Computed values

## AsB₄P₂Sb [#8]
MACE-MPA-0 (machine-learned potential) results
VRH shear modulus G: 67.76 GPa
Young's modulus (Voigt–Reuss–Hill average): 176.9 GPa
Hill-averaged Poisson ratio: 0.305
Vickers hardness HV from an empirical formula: 10.23 GPa
longitudinal sound speed in the polycrystalline material: 7.314 km/s
aggregate shear-wave velocity VS: 3.871 km/s

## In2AlP2As [P3m1], on the lattice of In2GaP2As
r2SCAN results
VRH shear modulus G: 36.44 GPa
Young's modulus (Voigt–Reuss–Hill average): 93.26 GPa
C11: 125.3 GPa
C12: 45.26 GPa
C13: 38.47 GPa

## In4GaP5 [I-4m2]
PET-OMAD-S (machine-learned potential) results
VRH shear modulus G: 32.60 GPa
Young's modulus (Voigt–Reuss–Hill average): 84.27 GPa
C11: 117.0 GPa
C12: 31.51 GPa
C13: 54.04 GPa
C33: 95.37 GPa

## C₃Ge₂Si₅ [#44]
PET-MAD-S 1.6 (machine-learned potential) results
VRH shear modulus G: 97.38 GPa
Young's modulus (Voigt–Reuss–Hill average): 237.3 GPa
Hill-averaged Poisson ratio: 0.218
longitudinal sound speed in the polycrystalline material: 8.303 km/s
aggregate shear-wave velocity VS: 4.984 km/s
Debye temperature from elastic constants: 687.2 K

## LaMgBiSb [P4/nmm]
MACE-MPA-0 (machine-learned potential) results
VRH shear modulus G: 25.69 GPa
Young's modulus (Voigt–Reuss–Hill average): 65.10 GPa
C11: 82.83 GPa
C12: 42.09 GPa
C13: 25.55 GPa
C33: 71.84 GPa

## ILaS₄Sc₂ [#123], same cell size and shape as LaSc₂S₄Br
r2SCAN results
VRH shear modulus G: 15.81 GPa
Young's modulus (Voigt–Reuss–Hill average): 43.75 GPa
C11: 105.8 GPa
C12: 62.49 GPa
C13: 40.05 GPa

## CdHgS₂ [#115]
LDA results
VRH shear modulus G: 16.91 GPa
Young's modulus (Voigt–Reuss–Hill average): 46.66 GPa
C11: 93.99 GPa
C12: 42.22 GPa
C13: 58.20 GPa
C33: 76.03 GPa

## GaGeSn₂ [#8]
PET-MAD-S 1.6 (machine-learned potential) results
VRH shear modulus G: 21.66 GPa
Young's modulus (Voigt–Reuss–Hill average): 57.49 GPa
Hill-averaged Poisson ratio: 0.327
longitudinal sound speed in the polycrystalline material: 3.505 km/s
aggregate shear-wave velocity VS: 1.776 km/s
Debye temperature from elastic constants: 208.5 K